Calculated properties

Ce2ZrO6 in P-3m1, no. 164; r²SCAN; shear modulus G: 88 GPa; Young's modulus: 231 GPa
rhombohedral K2Sn2O3 in R-3m; HSE; computed band gap: 1.64 eV
Y3Pd2 in R-3, no. 148; GGA-PBEsol; magnetization M: 0.00 μ_B/atom
PdPtZn2Sb2 in P-4m2, no. 115; r²SCAN; shear modulus G: 30 GPa; Young's modulus: 82 GPa
LuBrF2 in Cmcm, no. 63; HSE06+D3; formation energy per atom: -3.50 eV atom⁻¹
MnP-type vanadium monosulfide; GGA-PBE; magnetization M: 0.00 μ_B/atom
Ge2As2Te5 in P-3m1, no. 164; r2SCAN+rVV10; V/N: 27.7 Å³ per atom
RbMgAs in P63/mmc; r2SCAN+rVV10; magnetization M: 0.00 μ_B/atom
KSrTiOsO6 in Fddd, no. 70, transition: Néel; r2SCAN+U fit to orders, Monte Carlo; Néel temperature TN from a fit to the energies of magnetic orderings: 188 K
KBH4 (potassium borohydride) in F-43m, no. 216; r²SCAN; formation energy per atom: -0.43 eV atom⁻¹; vs observed: formation enthalpy = -227 kJ/mol (cubic, 298 K)
CsTlCl4 in I41/a, no. 88; HSE; computed band gap: 3.97 eV
HfIrH in Cmcm; r²SCAN; V/N: 12.8 Å³ per atom
Li5CuSe3 in Imm2, no. 44; r²SCAN; magnetization M: 0.00 μ_B/atom
Cs2SnF6 (cesium hexafluorostannate) in P-3m1, no. 164; HSEsol; V/N: 18.9 Å³ per atom
antifluorite Li2Se in Fm-3m; r²SCAN; bulk elastic modulus: 35 GPa
LiReO2F4 in C2221, no. 20; r²SCAN; computed band gap: 3.49 eV